Simulation summary

* Cr3O8Zn2 in C2/m, No. 12: HISS maximum spin magnetic moment on a single atom 1.847 μ_B
* AgRhTe4 in P2/m, No. 10, (1 0 0) facet, t_film = 5.1 Å: MVS N(E) within ~0.2 eV of EF 0.776 states/eV per atom
* AlNi4Zr5 in P4/m, No. 83, Nb replacing Zr (4-fold site), 1 of 15 replaced: DFT (LDA) (remark: doubtful: it includes the strain energy of another functional's geometry) energy of substitution 0.69 eV
* Cd2MgSe3 in P-3m1, No. 164, (10-10) facet, t_film = 10.3 Å: DFT (LDA) E_vac − E_VBM 5.16 eV
* MgPb2S2Se in P-3m1, No. 164: DFT-PBEsol compression modulus 62 GPa
* Ba2Ge6NiPt in Amm2, No. 38: DFT-r2SCAN N(E) within ~0.4 eV of EF 0.347 states/eV per atom, alloy formation enthalpy from the I4mm parent compounds BaNiGe3 and BaPtGe3 -0.764 meV/atom
* Sc2Cu2Sn in P4/mbm: DFT (LDA) (remark: doubtful: it includes the strain energy of another functional's geometry) heat of formation -0.48 eV atom⁻¹
* Ta4IrRuAl6 in P-3m1: MACE-MPA-0 (machine-learned potential) heat of formation -0.50 eV atom⁻¹
* F8Sn2Zr in C2/m, No. 12, two-dimensional structure, 2 ML: r²SCAN+rVV10 (remark: doubtful) electron effective mass 2.25 m_0
* SeTeU in Pnma, No. 62, (1 1 0) facet, t_film = 3.7 Å: DFT-PBEsol maximum spin magnetic moment on a single atom 2.135 μ_B, N(E) within ~0.2 eV of EF 2.271 states/eV per atom, spin polarisation in the vicinity of the Fermi level 100 %
* Y2Cu4Al3Ga in Amm2: PET-OMAD-S (machine-learned potential) shear modulus (VRH average) 19.41 GPa, modulus of elasticity (Hill average) 54.19 GPa, highest Γ-point phonon frequency of the simulation cell 356.8 cm⁻¹, isotropic Poisson ratio (VRH) 0.396, polycrystalline longitudinal sound velocity 4.438 km/s, transverse wave speed cT in a polycrystalline solid 1.841 km/s
* In2Ga3P4Sb in Cm, Si substituting for P (site 4 of 4), 1 in 12: DFT-HSE06 energy of substitution 1.34 eV